Computed values

We ran r2SCAN meta-GGA on Mg11YCu in C2/m and found that its lattice parameter along the a axis is 5.728 Å, its length of lattice vector b is 14.18 Å and its lattice parameter c is 7.600 Å.

When RhNiGe4 in C2/m, no. 12 is calculated with r2SCAN meta-GGA, the lattice parameter along the a axis is 7.058 Å, the length of lattice vector b is 4.091 Å, the lattice parameter c is 7.105 Å, the mass density is 7.761 g/cm3, the average distance from each atom to its closest neighbor is 2.473 Å and the Ge–neighbour distance averaged over the 4 closest atoms is 2.505 Å.

When a Zn atom occupying a Cu lattice site (10-fold site) in Ir2Cu3Al5 in C2/m, no. 12 (substituted fraction x = 1/12) is calculated with r2SCAN meta-GGA, the lattice parameter along the a axis is 11.99 Å, the length of lattice vector b is 4.123 Å, the lattice parameter c is 7.034 Å, the mean dopant–neighbour distance over the 10 closest atoms is 2.621 Å and the change in cell volume per atom is 0.942 %.

We ran r2SCAN meta-GGA on a Ge atom occupying a Ga lattice site (site 2 of 2) in ScGa2N3 in Cmc21, no. 36 (substituted fraction x = 1/8) and found that its lattice parameter along the a axis is 3.283 Å, its length of lattice vector b is 17.64 Å, its lattice parameter c is 5.061 Å, its mean dopant–neighbour distance over the 4 closest atoms is 1.888 Å and its change in cell volume per atom is -0.466 %.

When Zr11TiPdIn3 in P4mm is calculated with r2SCAN meta-GGA, the lattice parameter along the a axis is 4.411 Å and the lattice parameter c is 17.66 Å.

When SrAg2GaGe in I4mm, no. 107 is calculated with DFT (PBEsol), the lattice parameter along the a axis is 4.478 Å, the lattice parameter c is 10.44 Å, the mass density is 7.067 g/cm3, the average distance from each atom to its closest neighbor is 2.719 Å and the shortest nearest-neighbor distance is 2.478 Å.

We ran r2SCAN meta-GGA on a Cl atom occupying a Te lattice site (site 5 of 7) in Cd8SeTe7 in R3m, no. 160 (3.57% Cl substitution) and found that its lattice parameter along the a axis is 4.602 Å, its lattice parameter c is 90.08 Å, its mean dopant–neighbour distance over the 4 closest atoms is 2.833 Å and its change in cell volume per atom is 0.023 %.

We ran r2SCAN meta-GGA on a Ni atom occupying a Fe lattice site in Sr3Fe2GaO9 in P-3m1, no. 164 (substituted fraction x = 1/6) and found that its lattice parameter along the a axis is 5.399 Å, its lattice parameter c is 6.626 Å, its mean dopant–neighbour distance over the 6 closest atoms is 1.917 Å and its change in cell volume per atom is -0.637 %.

When a Ni atom occupying an Ir lattice site in Nb3Ir in Pm-3n, no. 223 (substituted fraction x = 1/8) is calculated with r2SCAN meta-GGA, the lattice parameter along the a axis is 5.141 Å, the mean dopant–neighbour distance over the 12 closest atoms is 2.864 Å and the change in cell volume per atom is -0.491 %.

We ran r2SCAN meta-GGA on a P atom occupying an O lattice site (site 3 of 4) in MgZn3O4 in Pmc21, no. 26 (substituted fraction x = 1/16) and found that its lattice parameter along the a axis is 3.258 Å, its length of lattice vector b is 11.47 Å, its lattice parameter c is 5.249 Å, its mean dopant–neighbour distance over the 4 closest atoms is 2.286 Å and its change in cell volume per atom is 3.821 %.

We ran DFT (PBEsol) on Pb4SnSe3Te2 in Cm and found that its lattice parameter along the a axis is 7.594 Å, its length of lattice vector b is 4.396 Å, its lattice parameter c is 18.10 Å, its mass density is 7.990 g/cm3, its average distance from each atom to its closest neighbor is 3.080 Å and its Te–neighbour distance averaged over the 6 closest atoms is 3.198 Å.

We ran r2SCAN meta-GGA on a Ga atom occupying a Zn lattice site (6-fold site) in SrZn5 in P6/mmm, no. 191 (substituted fraction x = 1/30) and found that its lattice parameter along the a axis is 5.483 Å, its lattice parameter c is 4.207 Å, its mean dopant–neighbour distance over the 6 closest atoms is 2.649 Å and its change in cell volume per atom is 0.301 %.